Simulation summary

Calculations on an ordered monolayer of the carboxylic acid C5H10O2 (R-COOH → RCOO* + H*, R = butyl, H* on a surface anion) on bare rutile TiO2(110) (5.23 molecules per nm², 2 per cell) with optB88-vdW on rev-vdW-DF2 geometries (remark: this kind of calculation missed its lab check; sensitive to the slab's thickness; such changes were mostly too negative; not every molecule is bonded to the surface; protons moved, so the layer isn't quite the equation's product) yield a vacuum level shift ΔE$_{vac}$ on coating, excluding band bending of -2.04 eV.
Calculations on the Lu-Cu pair (Lu$_\text{Hf}$–Cu$_\text{i}$) in monoclinic hafnium oxide (charge +1, spin 1/2, about C1 symmetry, nucleus: O with 1 Cu at 1.92 Å and 3 Hf at 2.14 to 2.21 Å, 1.92 Å from the atom with the most spin) with PBEsol on HSE06 geometries yield a Fermi contact hyperfine coupling a$_{iso}$ of ¹⁷O of -34.5 MHz, a ¹⁷O dipolar hyperfine coupling T (A∥ = a$_{iso}$ + 2T) of -18.7 MHz, a ¹⁷O nuclear quadrupole coupling e²Qq/h of -3.57 MHz and an integrated spin magnetization in the atom's Voronoi volume of 0.112 electrons.
Calculations on Cl$_\text{i}$ migration in titanium in No. 194 with r2SCAN (remark: not checked against measurements) yield a classical (001) in-plane migration barrier (no ZPE) of 1.25 eV and a ZPE-corrected diffusion barrier in the (001) plane of 1.23 eV.
With r²SCAN+rVV10, we obtain for the initially clean (010) facet of α-phase MoO$_3$ with HCl adsorbed to a surface density of 10.8 × 10¹⁴ molecules/cm² (1.29 nm² supercell) (remark: a rebuilt layer, which a real surface needn't reach; from a provisional projection; the slab may be too thin) an initial-state average ICOHP of the back bonds to Mo left unbroken, for surface O that gains 1 added H neighbours of -5.21 eV and an average O-Mo back-bond ICOHP after surface modification (unbroken bonds, surface O with 1 added H) of -5.21 eV.
Calculations on an O atom (bonded to 2 In and 1 Ga; 3.05 Å from the defect) at an O vacancy (charge 0; the missing O was bonded to 2 In, 1 Ga and 1 Zn; nearest metals In at 1.8 Å, Zn at 1.9 Å, In at 2.3 Å, Zn at 3.2 Å and Ga at 3.2 Å) in amorphous indium gallium zinc oxide with an atomic ratio of In:Ga:Zn = 1:3:2 with r2SCAN (remark: such values missed their lab check; a learned potential made the glass; includes a lasting rearrangement of the glass) yield an oxygen-17 quadrupolar coupling C_Q of 5.53 MHz and an EFG asymmetry parameter η of 0.74.
With r²SCAN+rVV10, we obtain for the ligand transfer F* + B(CH3)3 → CH3* + BF(CH3)2, which hands CH3 to a top Mg atom (originally bonded to 5 F) on MgF$_2$(110) facet (1.58 nm² supercell) a r(C-Mg) at the TS, bond formed of 2.28 Å, a r(B-F) at the TS, bond formed of 1.51 Å, a r(B-C) at the TS, bond broken of 2.44 Å and a lower bound on the barrier's imaginary frequency along the reaction coordinate at the transition state of 163 cm-1.
Calculations on a single niobium adatom on a bare GaN(10-10) surface with r²SCAN+rVV10 yield a nearest-neighbour distance to N at the saddle point for the most facile hop of 1.92 Å, a height above the topmost atom of the clean surface at the saddle point of the lowest-barrier hop of 1.85 Å, a Bader charge in the transition state (TS) of the easiest hop of 0.77 e and an absolute Hirshfeld spin moment of the adatom at the saddle point of the easiest hop of 2.69 Bohr magnetons.
With rev-vdW-DF2//r²SCAN+rVV10, we obtain for AlMe2(OiPr) adsorbed on bare In0.5Ga0.5As(110) (0.51 intact molecules per nm²) (remark: the same calculation in r2SCAN+rVV10 missed its lab check; the alloy is an ordered stand-in; counts from the monomer, though the vapour can be largely dimers) an adsorption energy (negative if bound) of -1.47 eV.
With TASK, we obtain for D1a WNi$_4$ (remark: not checked against measurements) a product of bulk resistivity and electron mean free path for current along a, with constant mean free path of 15.4 ×10⁻¹⁶ Ω m², a c-axis ρ₀λ figure of merit in the constant-mean-free-path approximation of 8.66 ×10⁻¹⁶ Ω m² and a (ρ₀λ)_avg, average over transport directions, constant mean free path of 12.2 ×10⁻¹⁶ Ω m².
Calculations on a short-circuited Pt(111)/Hf$_{0.5}$Zr$_{0.5}$O$_2$(001)/Pt(111) capacitor with a polar Pca2_1 film (single-domain ordered-alloy film of 8 cation layers, abrupt interfaces, fcc-Pt coherently strained to the film, cubic fluorite as the polarization reference) with RPBE on r²SCAN+rVV10 geometries (remark: the same calculation in HSE06 missed its lab check; the electrode is strained by up to 5.7%; an electrode reconstructed) yield an E$_F$ − E$_V$ at the interface that the polarisation points towards of 1.33 eV.
Calculations on one H2O molecule in amorphous GeS2 (at one cell's bottleneck, in a ring of 9 Ge and 9 S atoms, centred 2.72 Å from the nearest atom of the undisturbed glass, closest contact H to S 2.31 Å) with r²SCAN+rVV10 (remark: not checked against measurements; a learned potential made the glass; a lower path may be missing) yield a permeation barrier (highest point on the lowest-barrier path through the glass, relative to the free gas) of -0.15 eV, an energy barrier for diffusion along the easiest path through the glass (highest point minus lowest-energy site) of 0.49 eV and a zero-point contribution to the permeation barrier of 0.05 eV.
With RPBE on rescaled rev-vdW-DF2 geometries, we obtain for subsurface interstitial C under the Ni/Si-terminated NiSi(010) surface (axes b < a < c, 1.7 C atoms/nm², most stable site 2.15 to 4.3 Å deep) (remark: the same calculation in rev-vdW-DF2 missed its lab check on pure metals; metastable, as a structure with a displaced host atom lies lower) an E$_{abs}$ (C reference: CH$_4$(g) − 2 H$_2$(g), exothermic if < 0) of 4.04 eV and an energy referenced to carbon adsorbed on the surface of 1.96 eV.
With r²SCAN-D4//ωB97X-D3(BJ), we obtain for the gas-phase dissociative ionization e⁻ + SeCl(OtBu) → Se(OtBu)⁺ + Cl + 2 e⁻ (remark: not checked against measurements) a 0 K thermochemical threshold energy of 10.74 eV.
Calculations on the reactant complex of the gas-phase ligand exchange ZrH3Cl + AlH3 → ZrH4 + AlH2Cl (singlet) with ωB97X-D3(BJ) yield an entropy relative to the separated reactants at 298 K and 1 bar of -147.7 J/(mol K), a zirconium–aluminum interatomic distance for the additional bond joining the reactants of 2.62 Å, a Zr–Al Mayer BO (additional inter-reactant bond) of 0.58, a zirconium–hydrogen interatomic distance for the additional bond joining the reactants of 2.09 Å, a Zr–H Mayer BO (additional inter-reactant bond) of 0.34 and a hydrogen–aluminum interatomic distance for the additional bond joining the reactants of 1.67 Å.
With rev-vdW-DF2, we obtain for the band of the umbrella of CH3 bonded to C (2 modes per cell) at the reacting site after the step O-H* + Hf(MeCp)2Me(OMe) → O-Hf(MeCp)2Me* + MeOH on α-cristobalite SiO$_2$(101) with a single-silanol density of 4.9 nm⁻² (1.6 nm² surface cell) (remark: not checked against measurements; the product may have lower forms) an IR intensity per cell from the dynamic dipole normal to the surface of 0.4 km/mol.
With RPBE ΔSCF on r²SCAN+rVV10 geometries, we obtain for a surface Ta atom (bonded to 10 Ta, and to Cl of the adsorbate; level with the adsorbate-free surface's top heavy atom) beside reacted ClF3 (split into Cl (on Ta) and 3 × F (on Ta)) on clean Ta(110) surface (surface coverage 0.81 nm⁻²) (remark: its lab check passed, but had no case like this; other products may be lower) a BE(Ta 4f7/2) relative to the Fermi edge with single-line experimental calibration of 22.06 eV and a Ta 4f7/2 relative binding energy (substrate line set to zero) of 0.49 eV.
Calculations on the Pd_Mo defect 4.6 Å below the Mo(100) surface with r²SCAN+rVV10 on rescaled rev-vdW-DF2 geometries (remark: the same calculation in rev-vdW-DF2 missed its lab check on pure metals) yield a Pd_Mo defect formation energy with chemical potentials from solid Pd and solid Mo of 0.90 eV.
Calculations on Ga$_\text{i}$ migration in tungsten mononitride in No. 221 with optB86b-vdW on r²SCAN geometries (remark: not checked against measurements) yield a barrier to long-range 3D migration of 5.24 eV and a solution energy at the highest saddle point, relative to bulk Ga of 6.68 eV.
With DD-PBE0 on HSE06 geometries, we obtain for the Ca-In pair (Ca$_\text{Ga}$–In$_\text{Ga}$) in beta-gallium oxide in No. 12 (charge +1, spin 1, on the Ga site with 6 O at a mean 2.00 Å and the Ga site with 6 O at a mean 2.00 Å, about C1 symmetry) a total spin population on the Ca atoms of 0.00 electrons, a total spin population on the Ga atoms of -0.03 electrons, a total spin population on the In atoms of 0.00 electrons and a total spin population on the O atoms of 2.03 electrons.
With TASK, we obtain for N substituting for O near the a-HfO$_2$/a-InGa$_3$Zn$_2$O$_8$ interface (mixed Hf/In coordination (2 Hf, 1 In), 0.1 Å inside a-InGa$_3$Zn$_2$O$_8$ from interface 1) (remark: one site in one model; the glass itself may hold the carrier; includes a wider rearrangement of the stack; not converged with the cell's size; the same calculation in HSE06 missed its lab check) an E$_t$ − E$_v$ (+4/+3), a-InGa$_3$Zn$_2$O$_8$ of 0.72 eV, an E$_t$ − E$_v$ (+3/+2), a-InGa$_3$Zn$_2$O$_8$ of 2.38 eV and an E$_t$ − E$_v$ (+2/-1), a-InGa$_3$Zn$_2$O$_8$ of 2.25 eV.
With r²SCAN molecular dynamics, we obtain for the recoil ejection of H from the surface of hydrogen-modified silicon (100) (starting surface: clean, p(2×2) asymmetric dimers, amount added: 3.4 atoms/nm²) (3.7 eV H recoil perpendicular to and away from the surface, outermost site, 1 H–Si surface bond, cell area 1.18 nm², 0 K, one run) a height gained by the hydrogen atom after 2.14 fs of 0.53 Å, a height gained by the hydrogen atom after 4.94 fs of 1.05 Å, a height gained by the hydrogen atom after 9.13 fs of 1.56 Å and a height gained by the hydrogen atom after 15.1 fs of 2.05 Å.
With transition-state theory on RPBE//r²SCAN+rVV10, we obtain for the reaction NH2* + MeOH → OMe* + NH3 (surface group's replacement) on amorphous Si2N2O with 1.7 NH2, 3.4 OH and 3.4 NH per nm² (1.18 nm² cell) (remark: not checked against measurements; its edge-sharing tetrahedra may be unusually reactive; one patch of a glass that a learned potential made) a log10(r/s⁻¹) per free site from the gas at 1 Torr and 100 °C of -14.1, a log10(r/s⁻¹) per free site from the gas at 1 Torr and 200 °C of -10.9, a log10(r/s⁻¹) per free site from the gas at 1 Torr and 300 °C of -8.8 and a log10(r/s⁻¹) per free site from the gas at 1 Torr and 400 °C of -7.3.
Calculations on a C dangling bond (backed by three C, a C on a Si site of the top layer) with B in place of the C near the interface of SiO2 on the polar faces of 4H-SiC (model 4) (at a depth of 1.1 Å in 4H-SiC, measured from interface 1 between its Si face (0001) and SiO$_2$) with HSE06 (remark: one site in one model; not checked against measurements) yield a passivation reaction energy (negative if exothermic) exchanging atoms with α-rhombohedral B and graphite (Fermi level at mid-gap of 4H-SiC) of -2.91 eV.
Calculations on the gas-phase dissociative electron attachment e⁻ + Ta(NEt)Br3 → Ta(NEt)Br2 + Br⁻ with CCSD(T)//ωB97X-D3(BJ) (remark: not checked against measurements) yield a 0 K thermochemical threshold energy of 0.95 eV.